First-principles data

F2 on a distorted clean cubic TaN(100) surface (coverage 0.65 per nm², reacted: split into 2 × F (on Ta), 1 F-F bond opened) was studied in r2SCAN+rVV10 (remark: the thin slab distorts; the surface is metastable, as it has a lower form), where its shortest adsorbate–surface F–Ta distance equals 1.90 Å.